First-principles data

crystal, system, functional, remark, result
"O dangling bond on a single Si with the O exchanged for F, near the interface of amorphous SiO₂ deposited on monolayer MoS₂", "a-SiO₂ side of interface 2, d = 3.4 Å", HSE06+D3(BJ), one site in one model; not checked against measurements, passivation reaction energy (negative if exothermic) exchanging atoms with F2 molecules and O2 molecules (Fermi level at mid-gap of monolayer MoS2) -3.64 eV
"otherwise uncovered Si₀.₅Ge₀.₅(001)-2×1, commensurate with the silicon lattice at −2.0% strain", "reaction SnH2* → SnH* + H* (decomposition of an adsorbed fragment; the group's H moves to a surface Ge atom that is bonded to its site) bridging neighbouring atoms of two dimers in one row (Si and Si), cell cross-section 2.36 nm² parallel to the surface", rev-vdW-DF2//r2SCAN+rVV10, not checked against measurements; one random arrangement of the alloy, "reaction energy to the product, at the best site found -0.51 eV"